Calculated properties

When Ba2C3 [Pnnm] is calculated with DD-PBE0, the theoretical smallest direct gap is 1.740 eV.
When Hf<sub>2</sub>Te [No. 12] ((001) biaxial strain, ε<sub>∥</sub> = +3%, ε<sub>⊥</sub> = 0) is calculated with r2SCAN, the density of states within about 0.4 eV of the Fermi level is 0.672 states/eV per atom, the energy relative to the unstrained cell is 25.49 meV/atom and the mean in-plane stress, positive in tension is 5.274 GPa.